When CH3C(O)OOH + Si2H6 → CH3COOH + SiH3(OSiH3) (in water) (in pure water, 1 M undissociated molecules, continuum solvation only) is calculated with PBE0-D3(BJ)/SMD//B3LYP-D4 (remark: checked against only a few measurements), the Gibbs energy of reaction at 25 °C is -476.6 kJ/mol. We ran r2SCAN meta-GGA on an O atom (bonded to 2 In and 2 Zn; 2.71 Å from the defect) at an O vacancy (charge 0; the missing O was bonded to 1 In, 1 Ga and 1 Zn; nearest metals Ga at 1.5 Å, Zn at 1.7 Å, In at 2.3 Å, Zn at 3.0 Å and Zn at 3.2 Å) in low-density amorphous InGaZnO4 (5.24 g/cm³) (remark: not checked against measurements; a learned potential made the glass; the structure isn't a minimum in HSE06; with the core hole its sign may differ) and found that its initial-state O 1s binding-energy shift (relative to its element's mean in the defect-free film) is -0.03 eV and its initial-state O 1s binding-energy shift (relative to the same atom without the defect) is 0.17 eV. We ran r2SCAN meta-GGA on an O–C defect pair (O_N–C_Si) in beta-silicon nitride (charge state -1, at the N site coordinated by 3 Si at 1.73–1.74 Å) (remark: such values missed their lab check; the frozen core may make Si's shifts 10 to 20% too large) and found that its initial-state Si 2p binding-energy shift from the perfect crystal (one atom 2.5 Å from the defect's centre) is -0.35 eV, its initial-state Si 2p binding-energy shift from the perfect crystal (one atom 2.6 Å from the defect's centre) is -0.28 eV, its initial-state Si 2p binding-energy shift from the perfect crystal (one atom 2.9 Å from the defect's centre) is -0.62 eV, its initial-state Si 2p binding-energy shift from the perfect crystal (one atom 3.2 Å from the defect's centre) is -1.26 eV, its initial-state Si 2p binding-energy shift from the perfect crystal (one atom 3.3 Å from the defect's centre) is -0.47 eV and its initial-state Si 2p binding-energy shift from the perfect crystal (one atom 3.5 Å from the defect's centre) is -0.73 eV. We ran r2SCAN+rVV10//rev-vdW-DF2 on the reaction Mo(N(CH3)2)3(NH3)* → Mo(N(CH3)2)2(NH3)* + N(CH3)2* on Mo/N-terminated β-Mo2N(001) (remark: this method puts whole depositions too far uphill) and found that its reaction energy (each species adsorbed separately) is -0.91 eV. When CH2CHC* → CHCHC* + H* on Ru(0001) is calculated with rev-vdW-DF2 (remark: not checked against measurements), the reaction energy (each species adsorbed separately) is -0.23 eV. We ran LAK on r2SCAN geometries on a Ga atom (bonded to 5 O; to 4 O without the defect; 3.87 Å from the defect) at an O vacancy holding one H (charge -1; as H on metal; the missing O was bonded to 3 Ga; nearest metals Ga at 1.6 Å, Ga at 1.9 Å, Ga at 2.4 Å, Ga at 3.2 Å and Ga at 3.5 Å) in amorphous Ga2O3 (remark: such values missed their lab check; a learned potential made the glass; metals trap two of the electrons, and in HSE06 such forms are almost never as stable as charge +1) and found that its quadrupole coupling C_Q of ⁷¹Ga is 11.5 MHz. When the gas-phase dissociative ionization e⁻ + Hf(NH2)(NMe2)2 → Hf(NMe2)2 + NH2⁺ + 2 e⁻ is calculated with B2GP-PLYP-D3(BJ)//ωB97X-D3(BJ) (remark: not checked against measurements), the thermochemical threshold energy at 0 K is 15.34 eV. When the reaction SiH4 → SiH3* + H* on non-crystalline Al2O3 with 7.2 surface OH groups per square nanometer (cell footprint 1.11 nm², gas pressure set to 10 Pa) is calculated with transition-state theory on optB88-vdW//r2SCAN+rVV10 (remark: r2SCAN+rVV10 missed its lab check on sticking probabilities; includes a surface proton's move; one patch of a glass that a learned potential made; the slab has a lower form; with estimated vibrations), the log10 of the rate constant of the reaction from the adsorbed state in s⁻¹ (250 °C) is 0.8. We ran optB88-vdW//rev-vdW-DF2 on the reaction CH3CHCH2* → CH2CHCH2* + H* on Rh(111) precovered with 4.0 CH3C per nm² (1.01 nm² cell) (remark: the same calculation in rev-vdW-DF2 missed its lab check on clean surfaces' barriers; any barrier to entering the layer is left out) and found that its energy of the transition state relative to the gas-phase reactant is -0.61 eV. When Al(CH3CH(CH2)CH3)Cl2* → Al(CH3CH(CH2)CH3)Cl* + Cl* on the Al/Rh-terminated RhAl(110) surface is calculated with RPBE//rev-vdW-DF2 (remark: this method puts whole depositions too far uphill), the reaction energy (each species adsorbed separately) is -0.08 eV. When chlorotrimethylsilane adsorbed on Mo (110), bare (slab cell with a surface area of 1.12 nm²) is calculated with rev-vdW-DF2//r2SCAN+rVV10 (remark: this method missed its lab check on desorption), the molecular adsorption energy (negative if bound) is -0.68 eV. We ran r2SCAN + Boltzmann transport on Mg2Ni3P (space group R-3m) (remark: this method missed its lab check) and found that its electron mean free path at 295 K, as ρλ over the phonon-limited resistivity (along a) is 6.51 nm, its electron mean free path at 295 K, as ρλ over the phonon-limited resistivity (along c) is 6.40 nm, its current-weighted electron mean free path at 295 K (along a) is 7.63 nm and its current-weighted electron mean free path at 295 K (along c) is 6.97 nm. We ran DD-r2SCAN on Co at the In position (Co_In) in cubic indium oxide (lowest-energy configuration for each charge state) (remark: not checked against measurements) and found that its relaxation volume (charge 0) is -7.6 Å³. When the gas-phase dissociative electron attachment e⁻ + Zn(OH)(Me-amd) → Zn(Me-amd) + OH⁻ (Me-amd: N,N'-dimethylacetamidinato) is calculated with ωB97M-V//ωB97X-D3(BJ) (remark: not checked against measurements), the thermochemical threshold energy at 0 K is 2.55 eV. When InMo6S8 Chevrel phase (r2SCAN-relaxed structure) is calculated with PBEsol + Boltzmann transport with a constant mean free path (remark: the same calculation in r2SCAN missed its lab check; the mean Hall coefficient's sign depends on the scattering that is assumed), the ordinary weak-field Hall coefficient at 295 K (negative if electron-like) (field along a) is -0.227 ×10⁻¹⁰ m³/C, the ordinary weak-field Hall coefficient at 295 K (negative if electron-like) (field along c) is 6.63 ×10⁻¹⁰ m³/C and the ordinary weak-field Hall coefficient at 295 K (negative if electron-like) (averaged over directions) is 2.06 ×10⁻¹⁰ m³/C. When the reaction SiHI* → SiH* + I* on Si-terminated tetragonal MoSi2(112) is calculated with rev-vdW-DF2 (remark: not checked against measurements; the surface itself rearranges), the reaction energy (each species adsorbed separately) is -0.33 eV.